Simulation summary

Sr2Pt3CuGa4 [P-4m2]
functional: r²SCAN
DOS at E_F with SOC: 0.45 per eV per atom

Cu3(PO4)2·H2O [#15]
functional: r²SCAN
bulk-to-shear modulus ratio: 2.31
longitudinal wave speed c_L: 6.33 km/s
shear-wave speed c_s: 3.32 km/s
v_m: 3.71 km/s
T_D: 510 K
theoretical minimum κ_L: 1.5 W/mK

Sr6Zn5In [#65]
functional: r²SCAN
Im ε_inter at ħω = 0.5 eV: 68
Im ε_inter at ħω = 0.75 eV: 44
Im ε_inter at ħω = 1 eV: 21
Im ε_inter at ħω = 1.25 eV: 12
Im ε_inter at ħω = 1.5 eV: 11
Im ε_inter at ħω = 2 eV: 12

CaAg2GeSe4 [I222]
functional: r²SCAN+rVV10
electron effective mass along [100]: 0.24 m_0
electron effective mass along c: 0.35 m_0
electron effective mass along [010]: 0.41 m_0

BiMnPaO6 [#149]
functional: HSE06
calculated direct gap E_g^dir: 1.78 eV
bandgap calculated with spin–orbit coupling (SOC): 1.65 eV

PdIn6Ga2O8 [Fm-3m]
functional: HSE06
calculated direct gap E_g^dir: 1.93 eV
bandgap calculated with spin–orbit coupling (SOC): 1.85 eV

Sr3Ca3Ru4O14 [#1]
functional: r²SCAN
ruthenium 4d occupation number per atom: 5.9
occupied Ru 4d band centre relative to E_F: -4.17 eV
oxygen 2p occupation number per atom: 5.1
occupied O 2p band centre relative to E_F: -4.30 eV

In3Bi [#139]
functional: r²SCAN+rVV10
reflection dip wavelength λ_dip: 560 nm
dip reflectivity R_dip: 78 %